Simulation summary

crystal & space group & functional & result \\
\hline
InIrSm & P$\bar{6}$2m, No. 189 & DFT (r2SCAN) & number of electrons in occupied 5p states per In atom 2.0; In 5p-band center vs. E$_F$ (occupied states) -2.85 eV \\
AgMgCa$_4$ & F$\bar{4}$3m, No. 216 & DFT (r2SCAN) & number of electrons in occupied 4d states per Ag atom 9.9; Ag 4d-band center vs. E$_F$ (occupied states) -5.17 eV \\
MgTl$_2$RbF$_5$ & Immm, No. 71 & DFT (r2SCAN) & number of electrons in occupied 4p states per Rb atom 6.0; centre of gravity of the occupied Rb 4p states with respect to the top of the valence band -8.19 eV; number of electrons in occupied 6s states per Tl atom 1.8; centre of gravity of the occupied Tl 6s states with respect to the top of the valence band -2.21 eV; number of electrons in occupied 6p states per Tl atom 0.5; centre of gravity of the occupied Tl 6p states with respect to the top of the valence band -2.71 eV \\
C$_8$H$_{10}$K$_4$O$_{13}$ & C2, No. 5 & r2SCAN+rVV10 & number of electrons in occupied 3p states per K atom 6.0; centre of gravity of the occupied K 3p states with respect to the top of the valence band -11.46 eV; number of electrons in occupied 1s states per H atom 0.5; centre of gravity of the occupied H 1s states with respect to the top of the valence band -6.05 eV; number of electrons in occupied 2p states per C atom 2.2; centre of gravity of the occupied C 2p states with respect to the top of the valence band -5.69 eV \\